Calculated properties

[r2SCAN] trigonal HfNi2P2 (P-3m1): intensity reflection coefficient at 450 nm = 40 %, intensity reflection coefficient at 550 nm = 43 %, intensity reflection coefficient at 633 nm = 43 %, intensity reflection coefficient at 650 nm = 43 %
[r2SCAN] rhombohedral Fe6CoRu (R-3m): intensity reflection coefficient at 450 nm = 52 %, intensity reflection coefficient at 550 nm = 58 %, intensity reflection coefficient at 633 nm = 61 %, intensity reflection coefficient at 650 nm = 61 %
[r2SCAN] Ti3Fe2Be (P4/mmm): intensity reflection coefficient at 450 nm = 56 %, intensity reflection coefficient at 550 nm = 57 %, intensity reflection coefficient at 633 nm = 59 %, intensity reflection coefficient at 650 nm = 59 %
[r2SCAN] La12MgAl3 (P4/mmm): intensity reflection coefficient at 450 nm = 68 %, intensity reflection coefficient at 550 nm = 71 %, intensity reflection coefficient at 633 nm = 71 %, intensity reflection coefficient at 650 nm = 70 %
[r2SCAN+rVV10] tetragonal NaSrAg2Te4 (I4mm): intensity reflection coefficient at 450 nm = 20 %, intensity reflection coefficient at 550 nm = 18 %, intensity reflection coefficient at 633 nm = 46 %, intensity reflection coefficient at 650 nm = 50 %
[r2SCAN] tetragonal La4AgAl3 (P4/mmm): intensity reflection coefficient at 450 nm = 64 %, intensity reflection coefficient at 550 nm = 58 %, intensity reflection coefficient at 633 nm = 64 %, intensity reflection coefficient at 650 nm = 64 %
[r2SCAN] monoclinic Sc6AsP5 (C2/m): intensity reflection coefficient at 450 nm = 40 %, intensity reflection coefficient at 550 nm = 41 %, intensity reflection coefficient at 633 nm = 42 %, intensity reflection coefficient at 650 nm = 42 %
[r2SCAN] orthorhombic Hf6In5Sb (Cmmm): intensity reflection coefficient at 450 nm = 49 %, intensity reflection coefficient at 550 nm = 52 %, intensity reflection coefficient at 633 nm = 54 %, intensity reflection coefficient at 650 nm = 54 %
[r2SCAN] orthorhombic Hf2TiRh3 (Immm): intensity reflection coefficient at 450 nm = 49 %, intensity reflection coefficient at 550 nm = 51 %, intensity reflection coefficient at 633 nm = 52 %, intensity reflection coefficient at 650 nm = 52 %
[r2SCAN] rhombohedral LiY3Tl4 (R-3m): intensity reflection coefficient at 450 nm = 60 %, intensity reflection coefficient at 550 nm = 61 %, intensity reflection coefficient at 633 nm = 62 %, intensity reflection coefficient at 650 nm = 62 %
[r2SCAN] rhombohedral La2AgZn16 (R3m): intensity reflection coefficient at 450 nm = 68 %, intensity reflection coefficient at 550 nm = 66 %, intensity reflection coefficient at 633 nm = 64 %, intensity reflection coefficient at 650 nm = 64 %
[r2SCAN] orthorhombic FeCoAl2 (Pmma): intensity reflection coefficient at 450 nm = 43 %, intensity reflection coefficient at 550 nm = 51 %, intensity reflection coefficient at 633 nm = 51 %, intensity reflection coefficient at 650 nm = 50 %
[r2SCAN] hexagonal Li2ZnSi (P63/mmc): intensity reflection coefficient at 450 nm = 48 %, intensity reflection coefficient at 550 nm = 41 %, intensity reflection coefficient at 633 nm = 36 %, intensity reflection coefficient at 650 nm = 36 %
[r2SCAN+U] cubic Ba2MgFeO6 (Fm-3m): intensity reflection coefficient at 450 nm = 32 %, intensity reflection coefficient at 550 nm = 35 %, intensity reflection coefficient at 633 nm = 28 %, intensity reflection coefficient at 650 nm = 26 %
[r2SCAN] orthorhombic SrPt6Au6 (Immm): intensity reflection coefficient at 450 nm = 54 %, intensity reflection coefficient at 550 nm = 57 %, intensity reflection coefficient at 633 nm = 61 %, intensity reflection coefficient at 650 nm = 62 %
[r2SCAN] cubic Co3SnB (Pm-3m): intensity reflection coefficient at 450 nm = 40 %, intensity reflection coefficient at 550 nm = 51 %, intensity reflection coefficient at 633 nm = 51 %, intensity reflection coefficient at 650 nm = 53 %
[r2SCAN] tetragonal HfRhIr2 (P4/mmm): intensity reflection coefficient at 450 nm = 45 %, intensity reflection coefficient at 550 nm = 53 %, intensity reflection coefficient at 633 nm = 57 %, intensity reflection coefficient at 650 nm = 58 %
[r2SCAN] orthorhombic Y3CuAu3 (Imm2): intensity reflection coefficient at 450 nm = 43 %, intensity reflection coefficient at 550 nm = 67 %, intensity reflection coefficient at 633 nm = 66 %, intensity reflection coefficient at 650 nm = 66 %
[r2SCAN+rVV10] Ba2NiIrSi2 (P-4m2): intensity reflection coefficient at 450 nm = 32 %, intensity reflection coefficient at 550 nm = 44 %, intensity reflection coefficient at 633 nm = 48 %, intensity reflection coefficient at 650 nm = 47 %
[r2SCAN] monoclinic Ag8SeS2 (C2/m): intensity reflection coefficient at 450 nm = 33 %, intensity reflection coefficient at 550 nm = 36 %, intensity reflection coefficient at 633 nm = 38 %, intensity reflection coefficient at 650 nm = 38 %
[r2SCAN] hexagonal La2Cu3Zn6 (P-62m): intensity reflection coefficient at 450 nm = 57 %, intensity reflection coefficient at 550 nm = 63 %, intensity reflection coefficient at 633 nm = 69 %, intensity reflection coefficient at 650 nm = 70 %
[r2SCAN] Ba2Pd3ZnSn4 (P-4m2): intensity reflection coefficient at 450 nm = 42 %, intensity reflection coefficient at 550 nm = 57 %, intensity reflection coefficient at 633 nm = 62 %, intensity reflection coefficient at 650 nm = 62 %
[r2SCAN] cubic Ba2CmReO6 (Fm-3m): intensity reflection coefficient at 450 nm = 17 %, intensity reflection coefficient at 550 nm = 16 %, intensity reflection coefficient at 633 nm = 16 %, intensity reflection coefficient at 650 nm = 16 %
[r2SCAN] trigonal Y3AsP2 (P-3m1): intensity reflection coefficient at 450 nm = 35 %, intensity reflection coefficient at 550 nm = 35 %, intensity reflection coefficient at 633 nm = 36 %, intensity reflection coefficient at 650 nm = 37 %